{"compound": "Tl2MnSnS4", "space_group": "No. 121", "method": "HSE", "formation energy from the elements [eV atom⁻¹]": -0.62}
{"compound": "CdHgS2", "space_group": "P3m1", "system": "-1.2% biaxial strain in the (0001) plane", "method": "LDA", "cell volume per atom [Å^3/atom]": 23.9}